DFT results

DD-PBE0 on HSE06 geometries gives Mn on Ga's site in beta-Ga2O3 [C2/m] (charge 0, spin 2, on the Ga site with 6 O at a mean 2.00 Å, about C1 symmetry, nucleus: Ga with 4 O at 1.83 to 1.87 Å, 3.28 Å from the atom with the most spin, mean of 2 alike) (remark: the isotropic part lacks core polarization) an isotropic hyperfine parameter a(⁶⁹Ga) of 6.43 MHz and an axial hyperfine coupling constant b of ⁶⁹Ga (with A∥ = a + 2b) of 0.71 MHz.